{"formula": "cubic BN (F-43m) with a 3.12% Se fraction on the N sublattice (2.7×10²¹ cm⁻³)", "case": "neutral dopants arranged periodically, fixed undoped r2SCAN cell, without spin-orbit interaction", "xc": "HSE06 on r²SCAN geometries", "remark": "this method missed its lab check", "rigid-band electron optical effective mass of the undoped host at equal carrier density [m_0]": 0.431, "unscreened free-carrier plasma energy from rigid filling of the undoped host's conduction bands to the same electron concentration [eV]": 2.92}
{"formula": "crystalline AlAs (F-43m) containing 6.25 S_As impurities per hundred As sites (1.4×10²¹ cm⁻³)", "case": "neutral dopants arranged periodically, fixed undoped r2SCAN cell, without spin-orbit interaction", "xc": "TASK on r²SCAN geometries", "remark": "the same calculation in HSE06 missed its lab check", "rigid-band electron optical effective mass of the undoped host at equal carrier density [m_0]": 0.421, "unscreened free-carrier plasma energy from rigid filling of the undoped host's conduction bands to the same electron concentration [eV]": 2.11}
{"formula": "α-Ga2O3 (R-3c) with Sn on 1.56% of the Ga sites (6.5×10²⁰ cm⁻³)", "case": "periodic array of neutral dopants, at the undoped r2SCAN lattice, no spin-orbit coupling", "xc": "r²SCAN", "remark": "the same calculation in HSE06 missed its lab check", "rigid-band electron optical effective mass of the undoped host at equal carrier density [m_0]": 0.374, "unscreened free-carrier plasma energy from rigid filling of the undoped host's conduction bands to the same electron concentration [eV]": 1.55}
{"formula": "AlAs (F-43m) with Si on 1.56% of the Al sites (3.4×10²⁰ cm⁻³)", "case": "periodic array of neutral dopants, at the undoped r2SCAN lattice, no spin-orbit coupling", "xc": "TASK on r²SCAN geometries", "remark": "the same calculation in HSE06 missed its lab check", "rigid-band electron optical effective mass of the undoped host at equal carrier density [m_0]": 0.361, "unscreened free-carrier plasma energy from rigid filling of the undoped host's conduction bands to the same electron concentration [eV]": 1.14}